First-principles data

| Compound | Symmetry | System | Method | Remark | Result | lab value |
|---|---|---|---|---|---|---|
| Ba2TiSnO6 | Fm-3m | - | DFT-PBEsol | - | formation energy per atom -2.77 eV/atom | - |
| monoclinic In2Ga2AsSc3N8 | Pm | - | SevenNet-l3i5 (machine-learned potential) | doubtful: it relaxed to a cell whose proportions differ from the given one's by over 8% | average volume per atom 14.1 Å3/atom | - |
| (11-20) w-BN surface | P63mc | slab thickness = 10.2 Å | revPBE | - | EA 2.49 eV | BN (cubic, F-43m): electron affinity -0.3 eV |
| (11-20) rhombohedral SiC surface | R-3m | slab thickness = 7.7 Å | DFT-PBE | - | surface energy per unit area 2.40 J/m^2 | SiC (hexagonal, P63mc): mean surface energy 3 J/m² |
| (001) monoclinic Cr3Te4 surface | - | slab thickness = 18.4 Å | DFT (r2SCAN) | - | total magnetic moment per atom 1.43 μB/atom | - |
| cubic Au7Ag | Fm-3m | neutral Au monovacancy (next to 12 Au), supercell of 32 atoms, under silver-rich conditions | DFT-PBE | - | E_f 0.46 eV | - |
| FeNi | - | (001) slab, roughly 8 Å in thickness, corresponding to a {311} face of the cubic parent | LDA (VWN) | - | density of states within about 0.2 eV of the Fermi energy 0.962 states/eV per atom; spin polarisation near the Fermi level -58.78 %; largest local spin magnetic moment μ_spin 2.793 Bohr magnetons | - |
| Co2Ag2SiGe3 | Pm | - | DFT-PBEsol | - | Si–neighbour distance averaged over the 2 closest atoms 2.274 angstrom; Ge–neighbour distance averaged over the 2 closest atoms 2.360 angstrom | - |